First-principles data

Ba₂InIrO₆ in C2/m, (001) facet, terminated by BaO over 2 O and, on the other side, terminated by In over O by r2SCAN → mean surface energy γ 1.01 J/m², mean tensile surface stress τ (in-plane average) 1.1 N/m
A15 Nb₃Sb, (100) facet, terminated by half a plane of Nb over Nb₂Sb by r2SCAN → surface energy per unit area 2.16 J/m²
Sm₂(CN₂)₃ in C2/m, (010) facet, terminated by Sm2(CN2)3 over Sm2(CN2)3 by r2SCAN → surface energy per unit area 0.82 J/m²
ordered Hf₀.₅Zr₀.₅O₂ in Pc, complex formed by aluminum substituting for hafnium and gallium substituting for hafnium, ordered alloy by r2SCAN → metastable (-/2-) defect level above the top of the valence band 0.69 eV, metastable (2-/3-) defect level above the top of the valence band 4.76 eV